r2SCAN+rVV10 gives polar orthorhombic Pca2₁ ZrO<sub>2</sub> with Y on an Zr site paired with a vacant O site at the 180° domain wall on (010) (no sign change of the tetragonal X<sub>2</sub>⁻ mode, polar layers in register, net charge +1, defect at fractional positions (0, 0, 0) and (0.25, -0.25, 0.25) of the nonpolar parent, O site with CN = 3, wall area 54 Å² per defect, wall migration by the shift-inside path (O stays in its cation tetrahedron)) (remark: not checked against measurements) a total barrier to moving the same area of domain wall with no defect present of 0.096 eV.
r2SCAN+rVV10 gives the TiCl<sub>4</sub>/m-ZrO<sub>2</sub>(-111) adsorption system, fluorinated surface with 18.0 fluorine atoms/nm² (intact molecule, surface coverage 0.75 nm^-2) (remark: partly dissociated, with a bond stretched by over 18%; the surface is metastable, as it has a lower form; a bond of the surface opens) a surface deformation energy of 2.07 eV, an adsorbate strain energy (distortion/interaction analysis) of 2.16 eV, an interaction energy of the deformed adsorbate and surface of -5.20 eV, an E<sub>c</sub>^nl contribution to E<sub>ads</sub> of -0.49 eV, a change in zero-point vibrational energy on adsorption of 0.03 eV and a highest harmonic ν̃ of the adsorbate of 471 cm^-1.
PBE0-D3(BJ)//ωB97X-D3(BJ) gives the gas-phase atomization of SbH to Sb + H (remark: not checked against measurements) a bond strength (BDE, 0 K) of 2.46 eV.
ωB97X-D3(BJ) gives gaseous GeOBr2⁻ (doublet, anion of: dibromooxogermanium) a Ge partial atomic charge (Hirshfeld) of 0.17 e, an O partial atomic charge (Hirshfeld) of -0.53 e, a Hirshfeld net atomic charge on each bromine of -0.32 e, a spin population (Hirshfeld) of the germanium atom of 0.45, a spin population (Hirshfeld) of the oxygen atom of 0.26 and a Hirshfeld spin population per Br atom of 0.15.
transition-state theory on HSE06-D3(BJ)//r2SCAN+rVV10 predicts that the etch step (*Ge)2GeF2 + HF(g) → (*Ge)GeF3 + *GeH (HF breaking the Ge-Ge back bond; once the site has reacted with 1 F2) on F-Ge(111) surface with each top Ge atom singly terminated (simulation cell of 1.25 nm²) (remark: r2SCAN+rVV10 missed its lab check on barriers; an adsorbed atom starts beneath the surface; other bonds change too) has a log10(r/s⁻¹) for barrier crossing per vacant site from the gas at 1 Torr and 25 °C of -16.4, a log10(r/s⁻¹) for barrier crossing per vacant site from the gas at 1 Torr and 250 °C of -7.7, a log10(r/s⁻¹) for barrier crossing per vacant site from the gas at 1 Torr and 600 °C of -3.0, a log10 k (k in s⁻¹, reaction from the adsorbed state, 25 °C) of -10.5 and a log10 k (k in s⁻¹, reaction from the adsorbed state, 250 °C) of -0.2.
transition-state theory on ωB97M-V//r2SCAN+rVV10 predicts that the reaction N-Hf(NEtMe)3* + NH3 → N-Hf(NH2)(NEtMe)2* + HNEtMe (co-reactant's ligand exchange; following N-H* + Hf(NEtMe)4 → N-Hf(NEtMe)3* + HNEtMe; the grafted Hf is bonded to one NH and one NH2 of the surface) on β-Si<sub>3</sub>N<sub>4</sub>(0001) substrate with reactive-site densities of 6.0 NH<sub>2</sub>/nm² and 6.0 NH/nm² (A = 1.50 nm² per surface cell) (remark: r2SCAN+rVV10 missed its lab check on barriers) has a log10(rate/s⁻¹) per free site from the gas at 1 Torr, 100 °C of -2.4, a log10(rate/s⁻¹) per free site from the gas at 1 Torr, 200 °C of -1.4, a log10(rate/s⁻¹) per free site from the gas at 1 Torr, 300 °C of -0.7, a log10(rate/s⁻¹) per free site from the gas at 1 Torr, 400 °C of -0.2, a log10 of the surface reaction rate constant in s⁻¹, starting from the adsorbed state, at 100 °C of 0.9 and a log10 of the surface reaction rate constant in s⁻¹, starting from the adsorbed state, at 200 °C of 3.5.
scalar-relativistic PBE0 gives a free pair of neutral selenium and zirconium atoms (lowest electronic state found, relative to the separated-atom limit) (remark: not checked against measurements) a pair interaction energy at an interatomic distance of 0.7 Å of 650.8 eV, a pair interaction energy at an interatomic distance of 0.8 Å of 399.6 eV, a pair interaction energy at an interatomic distance of 0.9 Å of 256.9 eV, a pair interaction energy at an interatomic distance of 1 Å of 168.5 eV, a pair interaction energy at an interatomic distance of 1.1 Å of 111.0 eV and a pair interaction energy at an interatomic distance of 1.2 Å of 73.18 eV.
ωB97M(2) with measured sublimation enthalpies predicts that the reaction Ru(cod)(CO)3(g) + 2 HCHO(g) → Ru(s) + 4 C2H2(g) + 5 CO(g) + 4 H2(g) (cod: 1,5-cyclooctadiene) (remark: the same calculation in ωB97M-V missed its lab check) has an enthalpy of reaction at 298 K of 10.69 eV.
ωB97M(2)//PBE0-D3(BJ) predicts that the gas-phase reaction InCl2I → InClI + Cl (remark: not checked against measurements) has a bond dissociation enthalpy, ΔH_298 of 357.5 kJ mol⁻¹.
rev-vdW-DF2//r2SCAN+rVV10 predicts that the reaction Ga(acac)2* + F* + Sn(acac)2(g) → Ga(acac)3* + SnF(acac)(g) at a top Ga atom (originally bonded to 3 F and 2 O) on fluorinated β-Ga<sub>2</sub>O<sub>3</sub>(010) with 11.6 F/nm² (surface area of 1.37 nm² per cell) (remark: not checked against measurements; a state may be metastable; crowded by its periodic images; the surface is metastable, as it has a lower form) has a reaction energy of the ligand's uptake of 0.48 eV.
B2GP-PLYP-D3(BJ)//ωB97X-D3(BJ) gives the gas-phase dissociative electron attachment e⁻ + Sb(iPr)Cl2 → Sb(iPr)Cl⁻ + Cl (remark: not checked against measurements) an E<sub>th</sub> (thermochemical, 0 K) of 2.03 eV.
RPBE//rev-vdW-DF2 predicts that SiI<sub>2</sub>CH<sub>3</sub>* dissociation to CH<sub>3</sub>* and SiI<sub>2</sub>* on the silicon-terminated (021) surface of C49-phase TiSi<sub>2</sub> (a < c < b setting) (remark: not checked against measurements; an adsorbate has partly split) has a reaction energy with each species adsorbed separately of -0.02 eV.
rev-vdW-DF2 predicts that NH3 adsorbed on Si-terminated MnP-type RhSi(011) (axes b < a < c) (remark: this method missed its lab check) has an adsorption energy (negative values indicate binding) of -1.16 eV.
rev-vdW-DF2//r2SCAN+rVV10 gives the ligand transfer F* + Hacac → acac* + HF, which hands acac to a top Sc atom (originally bonded to 5 F) on ScF<sub>3</sub>(100) slab at its fivefold-coordinated site (surface area of 1.62 nm² per cell) (remark: not checked against measurements) an adsorption energy before reaction (negative if bound) of -1.62 eV, a ΔE<sub>r</sub> from isolated reactants to desorbed products of -0.71 eV, an energy change from the separated reactants to the products as adsorbed, desorption not included of -1.53 eV and an E<sub>des</sub>(product) of 0.81 eV.
r2SCAN predicts that InP (space group F-43m) doped with 3.1×10²⁰ cm⁻³ Bi occupying 1.56% of the P sublattice (periodically repeated neutral impurity, at the pure host's r2SCAN+rVV10 lattice constants, SOC not included) (remark: not checked against measurements) has an impurity scattering potential for electrons (rms matrix element times cell volume) at q = 0.93 Å⁻¹ and 0.88 eV from the conduction band edge of 44 eV Å³.
rev-vdW-DF2 predicts that the band of the rock of NH2 bonded to Si (one mode per cell) at the reacting site after the step NH3(g) → NH2* + H* (at the two atoms of one dimer (bare Si and bare Si)) on bare silicon (001) surface with a 2×1 reconstruction (in-plane cell area of 2.4 nm²) (remark: not checked against measurements; the product may have lower forms) has a surface-normal component of the infrared intensity per cell of 0.0 km/mol.
r2SCAN+rVV10 gives the reaction PhPO3H2 → C6H6O3P* + H* (by O-H scission, with the H going to the surface's N; PhPO3H2 = phenylphosphonic acid) on clean TiN(100) (A = 1.16 nm² per cell) a H-N distance of the bond formed in the reaction, in the product geometry of 1.02 Å.
HSE06 predicts that Ge on the N site in wurtzite GaN (ground-state configuration in each charge state) (remark: not checked against measurements) has an E<sub>f</sub>(strained) − E<sub>f</sub>(unstrained) for q = +1 at E<sub>F</sub> = E<sub>VBM</sub>, hydrostatic ΔV/V<sub>0</sub> = -1.5% of 337 meV, an E<sub>f</sub>(strained) − E<sub>f</sub>(unstrained) for q = +1 at E<sub>F</sub> = E<sub>VBM</sub>, hydrostatic ΔV/V<sub>0</sub> = +1.5% of -329 meV, a ΔE<sub>form</sub> (-2% biaxial strain, (001) plane, q = +1, E<sub>F</sub> at VBM) of 528 meV, a ΔE<sub>form</sub> (+2% biaxial strain, (001) plane, q = +1, E<sub>F</sub> at VBM) of -424 meV, a change in defect formation energy at -1% strain under uniaxial stress along [100] for charge state +1, most favorable orientation, Fermi level at the VBM of 126 meV and a change in defect formation energy at +1% strain under uniaxial stress along [100] for charge state +1, most favorable orientation, Fermi level at the VBM of -60 meV.
HSE06 on r2SCAN geometries gives an O atom (bonded to 1 In, 1 Ga and 1 Zn; 3.10 Å from the defect) at interstitial H (charge +1; as a hydroxyl; nearest metals In at 2.6 Å, In at 2.7 Å, Ga at 3.0 Å, Ga at 3.1 Å and Zn at 3.1 Å) in a-InGaZnO<sub>4</sub> at a low density of 5.24 g/cm³ (remark: such values missed their lab check; a learned potential made the glass) a NQCC C_Q for ¹⁷O of 6.40 MHz.
rev-vdW-DF2 predicts that CH<sub>3</sub>NCH<sub>2</sub>* on Ir(111) (remark: this method missed its lab check) has an adsorption energy (negative values indicate binding) of -1.98 eV and a formation energy relative to CH<sub>4</sub>(g), NH<sub>3</sub>(g) and H<sub>2</sub>(g) of 1.13 eV.
r2SCAN-D4//rev-vdW-DF2 predicts that solid Ti2(C6H15NSi)2(NMe2)4 (C6H15NSi has SMILES CC[Si]([N-2])(CC)CC) (molecular crystal, sp. gr. P21/c, Z(primitive) = 2) (remark: the same calculation in rev-vdW-DF2 missed its lab check on differences between like compounds; melting and decomposition are ignored; this method overstates metal-organics' vapor pressures, on average over tenfold) has a log10 VP (Pa, 25 °C) of -5.4, a log10 VP (Pa, 200 °C) of 2.9, a log10 VP (Pa, 250 °C) of 4.2, a log10 VP (Pa, 300 °C) of 5.3 and an equilibrium sublimation temperature at p = 1 Torr of 448 K.
r2SCAN predicts that interstitial fluorine at a coherent (112) twin boundary in Mo (Im-3m, #229) has a Bader charge of F at the lowest-energy site in the fault of -0.84 e, a d<sub>NN</sub>(F), lowest-energy fault site of 2.084 Å, a Bader charge on F in the bulk-like region far from the fault of -0.82 e, a nearest-neighbor distance of F far from the fault of 2.025 Å and a relaxation volume far from the fault of 11.7 Å3.
r2SCAN+rVV10 predicts that a single K atom on free-standing graphene with a double vacancy in its 555-777 reconstruction (remark: not checked against measurements) has an energy barrier for passing through the monolayer from the landing site of 11.99 eV.
PBE0-D3(BJ)//ωB97X-D3(BJ) predicts that the electron-impact fragmentation of CF<sub>2</sub>Br<sub>2</sub> gas into the cation CFBr<sub>2</sub>⁺ and the atomic anion F⁻ (remark: not checked against measurements) has an E<sub>th</sub> (thermochemical, 0 K) of 9.50 eV.